tetragonal BiBa7Sb2O2 (I4/mmm)
functional: DFT-r2SCAN
DOS within ~0.4 eV of E_F: 0.493 states/eV per atom

hexagonal Ga4Pt6Sr (P-6m2), Hg_Ga (9-fold site), substituted fraction x = 1/12
functional: r²SCAN+SOC
DOS within ~0.4 eV of E_F: 0.337 states/eV per atom

Cu9ZnGa2 (P4/mmm)
functional: SOGGA
DOS within ~0.4 eV of E_F: 0.292 states/eV per atom

cubic Os7Yb4Ge6 (Im-3m)
functional: DFT-PBEsol
DOS within ~0.4 eV of E_F: 1.915 states/eV per atom

rock salt UAs, Vac_U (q = 0), 32-atom simulation cell
functional: DFT-PBEsol
DOS within ~0.4 eV of E_F: 2.760 states/eV per atom
electron spin polarization in an energy window around E_F: 72.51 %
largest local spin magnetic moment μ_spin: 1.859 Bohr magnetons

rhombohedral Al8LaCa3 (R3m)
functional: DFT-PBEsol
DOS within ~0.4 eV of E_F: 0.530 states/eV per atom
G_H: 42.98 GPa
Hill-averaged Young's modulus: 104.8 GPa
elastic tensor component C11: 117.9 GPa
elastic tensor component C12: 33.34 GPa
elastic tensor component C13: 34.01 GPa

Mg3RuRh2Sn3 (P-62m), neutral Mg vacancy, 27-atom cell
functional: DFT-PBEsol
DOS within ~0.4 eV of E_F: 0.524 states/eV per atom

tetragonal GaRuSr2N (P4/mmm)
functional: TASK
DOS within ~0.4 eV of E_F: 0.424 states/eV per atom